Task: estimate the OFR2 result for PbGe5 in P3m1.
Answer: electronic DOS in a window of about ±0.2 eV centered on the Fermi energy 0.112 states/eV per atom

Task: estimate the r2SCAN+SOC result for SrAg2PbS4 in I-42m.
Answer: electronic DOS in a window of about ±0.2 eV centered on the Fermi energy 0.554 states/eV per atom

Task: estimate the PBEsol result for Ca4Co in Pm-3m.
Answer: electronic DOS in a window of about ±0.2 eV centered on the Fermi energy 0.833 states/eV per atom, polycrystalline shear modulus in the Voigt-Reuss-Hill approximation 16.13 GPa, polycrystalline Young's modulus (Hill) 40.37 GPa, single-crystal elastic constant C11 53.65 GPa, single-crystal elastic constant C12 13.72 GPa and single-crystal elastic constant C44 13.99 GPa

Q: What does TASK give for AlBAsSb in R3m (remark: doubtful: the cell's symmetry or starting geometry may have kept it from a lower structure)?
A: The electronic DOS in a window of about ±0.2 eV centered on the Fermi energy is 0.082 states/eV per atom.

Q: What does rSCAN give for beta-MoGe2 (ε_[100] = -1.2%, uniaxial)?
A: The electronic DOS in a window of about ±0.2 eV centered on the Fermi energy is 0.173 states/eV per atom, the Fermi-surface average of vF is 4.133 10⁵ m/s, the elastic strain energy is 2.143 meV per atom and the stress along the uniaxial loading direction (positive for tension) is -3.664 GPa.

Q: What does OFR2 give for NiCu2 in P-3m1?
A: The electronic DOS in a window of about ±0.2 eV centered on the Fermi energy is 0.586 states/eV per atom and the Fermi-surface average of vF is 4.821 10⁵ m/s.

Task: estimate the r2SCAN-L result for HfTiAu2 in P4mm.
Answer: electronic DOS in a window of about ±0.2 eV centered on the Fermi energy 0.522 states/eV per atom and Fermi-surface average of vF 4.341 10⁵ m/s

Task: estimate the r2SCAN+rVV10 result for MgZr2Au3 in P4/mmm.
Answer: electronic DOS in a window of about ±0.2 eV centered on the Fermi energy 0.745 states/eV per atom

Q: What does optB88-vdW give for Hf2S3Te in Pm?
A: The electronic DOS in a window of about ±0.2 eV centered on the Fermi energy is 0.070 states/eV per atom.

Q: What does PBEsol give for PtNi3S6 in R3?
A: The electronic DOS in a window of about ±0.2 eV centered on the Fermi energy is 0.545 states/eV per atom, the polycrystalline shear modulus in the Voigt-Reuss-Hill approximation is 46.39 GPa, the polycrystalline Young's modulus (Hill) is 125.2 GPa, the single-crystal elastic constant C11 is 215.3 GPa, the single-crystal elastic constant C12 is 107.2 GPa and the single-crystal elastic constant C13 is 111.2 GPa.

Q: What does HISS give for PtPdSi4 in P4/mmm (P = 10 GPa)?
A: The electronic DOS in a window of about ±0.2 eV centered on the Fermi energy is 0.149 states/eV per atom.

Q: What does r²SCAN give for Hf3SSe3Te2 in P3m1?
A: The electronic DOS in a window of about ±0.2 eV centered on the Fermi energy is 0.151 states/eV per atom.

Q: What does SCAN give for Rh7Al in Fm-3m?
A: The electronic DOS in a window of about ±0.2 eV centered on the Fermi energy is 0.914 states/eV per atom.

Q: What does r2SCAN+SOC give for Ca3Ag2Si in P4/mmm (on the lattice of Ca3Ag2Ga)?
A: The electronic DOS in a window of about ±0.2 eV centered on the Fermi energy is 0.458 states/eV per atom.

Task: estimate the rSCAN result for Pt3Cd in Pm-3m.
Answer: electronic DOS in a window of about ±0.2 eV centered on the Fermi energy 0.921 states/eV per atom

Q: What does r2SCAN+SOC give for HfNbRuZn in I4/mmm?
A: The electronic DOS in a window of about ±0.2 eV centered on the Fermi energy is 0.688 states/eV per atom.

Task: estimate the GAM result for CrSn4 in Im-3m.
Answer: electronic DOS in a window of about ±0.2 eV centered on the Fermi energy 0.554 states/eV per atom, spin polarization near the Fermi level 47.20 % and maximum local spin moment 3.275 μ_B

Q: What does LDA give for FeB-type HfSi in Pnma (at 5 GPa)?
A: The electronic DOS in a window of about ±0.2 eV centered on the Fermi energy is 0.226 states/eV per atom.

Task: estimate the LDA result for NbW3 in P4/mmm.
Answer: electronic DOS in a window of about ±0.2 eV centered on the Fermi energy 0.387 states/eV per atom and Fermi-surface average of vF 8.188 10⁵ m/s

Task: estimate the HSE06 result for Hf2Nb2N3 in I4/mmm.
Answer: electronic DOS in a window of about ±0.2 eV centered on the Fermi energy 0.359 states/eV per atom

Task: estimate the SCAN result for Sr2Mg2SiGe in P4mm (uniaxial ε_[110] = -2.25%, ε⊥ = 0).
Answer: electronic DOS in a window of about ±0.2 eV centered on the Fermi energy 0.053 states/eV per atom, elastic strain energy 4.259 meV per atom and stress along the uniaxial loading direction (positive for tension) -2.370 GPa

Q: What does optB88-vdW give for TaCrC in P3m1 (+1.5% biaxial strain parallel to (11-20))?
A: The electronic DOS in a window of about ±0.2 eV centered on the Fermi energy is 0.469 states/eV per atom and the Fermi-surface average of vF is 3.760 10⁵ m/s.

Task: estimate the HSE06 result for MgY3O in Pm-3m.
Answer: electronic DOS in a window of about ±0.2 eV centered on the Fermi energy 0.379 states/eV per atom

Q: What does r²SCAN give for BaCu2Si in Pmmn (lattice fixed to that of BaNi2Si)?
A: The electronic DOS in a window of about ±0.2 eV centered on the Fermi energy is 0.338 states/eV per atom.